Calculated properties

| Crystal | Symmetry | Theory | DOS within ~0.2 eV of E_F [states/eV per atom] |
|---|---|---|---|
| monoclinic NiCo3GeSi3 | Pm | DFT (PBEsol) | 0.415 |